{"formula": "Mo", "sg": "Im-3m", "case": "cleavage through a sheet of Hf on Mo sites in the (100) plane, 2.52 Hf per nm² or 1 per 4 primitive cells of the plane, neutral cell, cut between atomic planes 1.58 Å apart", "xc": "r2SCAN+rVV10 on r2SCAN geometries", "remark": "not checked against measurements; r2SCAN probably overstates the clean faces' magnetism", "relaxed work of separation (both faces together) [J/m²]": 7.22}
{"formula": "Ru", "sg": "#194", "case": "(0001) cleavage through a layer of interstitial H, Γ_H = 5.26 nm⁻² (1 per 3 primitive 2D cells), cell charge q = 0, cleaved between atomic planes spaced by 2.13 Å", "xc": "RPBE on rescaled r2SCAN geometries", "remark": "not checked against measurements", "relaxed work of separation (both faces together) [J/m²]": 4.07}